Formula & Space group & System & Method & Remark & Result \\
\hline
zinc-blende gallium monoarsenide & - & (Ga$_{\mathrm{As}}$ + Va$_{\mathrm{As}}$) complex, net spin 1 μB at charge 0 and 0 μB at charge -1, in a metastable form at charge -1 & HISS & such barriers missed their lab check, and real ones can be far lower & classical capture barrier from the configuration-coordinate curves (electron capture at charge 0) 0.67 eV; Marcus capture barrier (electron capture at charge 0) 0.53 eV; Marcus capture barrier (hole capture at charge -1) 0.17 eV \\
rutile titanium(IV) oxide & P4$_{2}$/mnm & Os$_{\mathrm{Ti}}$, net spin 2 μB at charge 0 and 1 μB at charge -1 & DD-r2SCAN & the carrier changes its orbital on the way; depends on the cell's size; the host also self-traps holes; such barriers missed their lab check, and real ones can be far lower & classical capture barrier from the configuration-coordinate curves (hole capture at charge -1) 1.91 eV; Marcus capture barrier (hole capture at charge -1) 2.03 eV \\
zinc-blende CdTe & F-43m & Ru on Cd's site, net spin 4 μB at charge 0 and 3 μB at charge -1 & HSE06 hybrid DFT & such barriers missed their lab check, and real ones can be far lower & classical capture barrier from the configuration-coordinate curves (electron capture at charge 0) 0.11 eV; Marcus capture barrier (electron capture at charge 0) 0.11 eV; classical capture barrier from the configuration-coordinate curves (hole capture at charge -1) 2.09 eV; Marcus capture barrier (hole capture at charge -1) 1.87 eV \\
beta-trisilicon tetranitride & - & (Al$_{\mathrm{Si}}$ + Si$_{\mathrm{N}}$) complex, on the N site with 3 Si neighbours at a mean 1.74 Å, net spin 0 μB at charge 0 and 1 μB at charge -1, in a metastable form at charge 0 & HSE06 hybrid DFT & one charge is never the lowest (negative U); the pair isn't bound at some charges; from an extrapolated curve; such barriers missed their lab check, and real ones can be far lower & classical capture barrier from the configuration-coordinate curves (hole capture at charge -1) 1.60 eV \\
baddeleyite-type hafnium(IV) oxide & - & (Va$_{\mathrm{Hf}}$ + Va$_{\mathrm{O}}$) complex, on the O site with 3 Hf neighbours at a mean 2.08 Å, net spin 2 μB at charge +2 and 1 μB at charge +1 & HISS & from an extrapolated curve; such barriers missed their lab check, and real ones can be far lower & classical capture barrier from the configuration-coordinate curves (electron capture at charge +2) 2.21 eV \\
cubic yttrium sesquioxide & - & N$_{\mathrm{O}}$, net spin 1 μB at charge 0 and 0 μB at charge -1 & DD-r2SCAN & the host also self-traps holes; from an extrapolated curve; such barriers missed their lab check, and real ones can be far lower & classical capture barrier from the configuration-coordinate curves (hole capture at charge -1) 1.18 eV \\
ordered Hf$_{0.5}$Zr$_{0.5}$O$_{2}$ & Pc & N$_{\mathrm{O}}$, on the O site with 1 Hf + 2 Zr neighbours at a mean 2.11 Å, net spin 0 μB at charge +3 and 1 μB at charge +2, in a metastable form at charge +2 & HSE06 hybrid DFT & it has rearranged away from the named sites; a lower electronic state was found; the carrier changes its orbital on the way; one vibration describes it poorly; the host also self-traps holes; such barriers missed their lab check, and real ones can be far lower & classical capture barrier from the configuration-coordinate curves (hole capture at charge +2) 0.16 eV; Marcus capture barrier (hole capture at charge +2) 0.12 eV \\
low quartz (silicon(IV) oxide) & - & (F$_{\mathrm{O}}$ + S$_{\mathrm{O}}$) complex, net spin 1 μB at charge 0 and 0 μB at charge -1, in a metastable form at charge 0 & HSE06 hybrid DFT & it has rearranged away from the named sites; one charge is never the lowest (negative U); one vibration describes it poorly; such barriers missed their lab check, and real ones can be far lower & classical capture barrier from the configuration-coordinate curves (electron capture at charge 0) 0.01 eV; Marcus capture barrier (electron capture at charge 0) 0.08 eV \\
wurtzite GaN & P63mc & Cd on Ga's site next to Cd on Ga's site, net spin 3 μB at charge +1 and 2 μB at charge 0 & r2SCAN meta-GGA & the spin is unsure; one charge would lose its carrier to a band; such barriers missed their lab check, and real ones can be far lower & classical capture barrier from the configuration-coordinate curves (hole capture at charge 0) 0.17 eV; Marcus capture barrier (hole capture at charge 0) 0.17 eV \\
4H-carborundum & - & (P$_{\mathrm{Si}}$ + Va$_{\mathrm{C}}$) complex, on the quasi-cubic site of C and the quasi-cubic site of Si, net spin 1 μB at charge +2 and 0 μB at charge +1, in a metastable form at charge +1 & r2SCAN meta-GGA & such barriers missed their lab check, and real ones can be far lower & classical capture barrier from the configuration-coordinate curves (electron capture at charge +2) 1.95 eV; Marcus capture barrier (electron capture at charge +2) 1.37 eV; classical capture barrier from the configuration-coordinate curves (hole capture at charge +1) 0.03 eV; Marcus capture barrier (hole capture at charge +1) 0.03 eV \\
indium gallium zinc oxide (InGaZnO$_{4}$) & P2/m & (Va$_{\mathrm{In}}$ + H$_{\mathrm{i}}$) complex, with its cations ordered, on the In site with 6 O neighbours at a mean 2.19 Å, net spin 1 μB at charge +1 and 0 μB at charge 0 & HISS & one charge is never the lowest (negative U); from an extrapolated curve; such barriers missed their lab check, and real ones can be far lower & classical capture barrier from the configuration-coordinate curves (hole capture at charge 0) 0.02 eV \\
monoclinic gallium sesquioxide & - & P$_{\mathrm{O}}$, on the O site with 3 Ga neighbours at a mean 1.91 Å, net spin 0 μB at charge +3 and 1 μB at charge +2, in a metastable form at charge +3 & r2SCAN meta-GGA & it has rearranged away from the named sites; one charge is never the lowest (negative U); the host also self-traps holes; such barriers missed their lab check, and real ones can be far lower & classical capture barrier from the configuration-coordinate curves (hole capture at charge +2) 0.05 eV \\
hexagonal lanthanum sesquioxide & - & Hf$_{\mathrm{La}}$, net spin 1 μB at charge 0 and 0 μB at charge -1, in a metastable form at charge 0 & HISS & one charge is never the lowest (negative U); such barriers missed their lab check, and real ones can be far lower & classical capture barrier from the configuration-coordinate curves (electron capture at charge 0) 0.04 eV; Marcus capture barrier (electron capture at charge 0) 0.05 eV \\
wurtzite AlN & P63mc & Tc on Al's site, net spin 4 μB at charge 0 and 5 μB at charge -1, in a metastable form at charge 0 & r2SCAN meta-GGA & from an extrapolated curve; such barriers missed their lab check, and real ones can be far lower & classical capture barrier from the configuration-coordinate curves (hole capture at charge -1) 1.71 eV \\
zinc telluride (ZnTe) & F-43m & Cu$_{\mathrm{Zn}}$, net spin 1 μB at charge 0 and 0 μB at charge -1 & r2SCAN meta-GGA & depends on the cell's size; from an extrapolated curve; such barriers missed their lab check, and real ones can be far lower & classical capture barrier from the configuration-coordinate curves (hole capture at charge -1) 0.09 eV \\
c-elemental silicon & - & (Ge$_{\mathrm{Si}}$ + N$_{\mathrm{Si}}$) complex, net spin 1 μB at charge 0 and 0 μB at charge -1 & r2SCAN meta-GGA & from an extrapolated curve; such barriers missed their lab check, and real ones can be far lower & classical capture barrier from the configuration-coordinate curves (hole capture at charge -1) 0.12 eV \\
cubic gallium monophosphide & - & H$_{\mathrm{i}}$, net spin 1 μB at charge 0 and 0 μB at charge -1, in a metastable form at charge 0 & HISS & one charge is never the lowest (negative U); from an extrapolated curve; such barriers missed their lab check, and real ones can be far lower & classical capture barrier from the configuration-coordinate curves (hole capture at charge -1) 0.13 eV \\
theta-aluminum(III) oxide & C2/m & Mg$_{\mathrm{Al}}$, on the Al site with 6 O neighbours at a mean 1.93 Å, net spin 1 μB at charge 0 and 0 μB at charge -1 & DD-r2SCAN & from an extrapolated curve; such barriers missed their lab check, and real ones can be far lower & classical capture barrier from the configuration-coordinate curves (hole capture at charge -1) 0.02 eV; Marcus capture barrier (hole capture at charge -1) 0.01 eV \\
boron nitride (BN) & F-43m & Fe$_{\mathrm{B}}$, net spin 4 μB at charge +1 and 5 μB at charge 0, in a metastable form at charge +1 & HISS & a lower electronic state was found; from an extrapolated curve; such barriers missed their lab check, and real ones can be far lower & classical capture barrier from the configuration-coordinate curves (hole capture at charge 0) 0.01 eV \\
m-zirconium(IV) oxide & - & Bi$_{\mathrm{Zr}}$, net spin 1 μB at charge 0 and 0 μB at charge -1 & HSE06 hybrid DFT & one charge is never the lowest (negative U); such barriers missed their lab check, and real ones can be far lower & classical capture barrier from the configuration-coordinate curves (electron capture at charge 0) 1.59 eV; Marcus capture barrier (electron capture at charge 0) 1.81 eV \\
2H-MoS2 & P63/mmc & C on S's site, net spin 0 μB at charge 0 and 1 μB at charge -1 & r2SCAN meta-GGA & from an extrapolated curve; such barriers missed their lab check, and real ones can be far lower & classical capture barrier from the configuration-coordinate curves (electron capture at charge 0) 0.31 eV \\
bixbyite diindium trioxide & - & As$_{\mathrm{O}}$, net spin 1 μB at charge +2 and 0 μB at charge +1 & r2SCAN meta-GGA & it has rearranged away from the named sites; one charge is never the lowest (negative U); from an extrapolated curve; such barriers missed their lab check, and real ones can be far lower & classical capture barrier from the configuration-coordinate curves (electron capture at charge +2) 0.00 eV \\
α-quartz germanium(IV) oxide & - & F$_{\mathrm{O}}$, net spin 0 μB at charge +1 and 1 μB at charge 0 & DD-r2SCAN & one charge is never the lowest (negative U); one vibration describes it poorly; from an extrapolated curve; such barriers missed their lab check, and real ones can be far lower & classical capture barrier from the configuration-coordinate curves (electron capture at charge +1) 0.04 eV; Marcus capture barrier (electron capture at charge +1) 0.05 eV; Marcus capture barrier (hole capture at charge 0) 1.18 eV \\
zinc-blende indium monophosphide & F-43m & Bi$_{\mathrm{In}}$, net spin 1 μB at charge +1 and 0 μB at charge 0 & r2SCAN meta-GGA & such barriers missed their lab check, and real ones can be far lower & classical capture barrier from the configuration-coordinate curves (electron capture at charge +1) 0.24 eV; Marcus capture barrier (electron capture at charge +1) 0.27 eV; classical capture barrier from the configuration-coordinate curves (hole capture at charge 0) 0.29 eV; Marcus capture barrier (hole capture at charge 0) 0.24 eV \\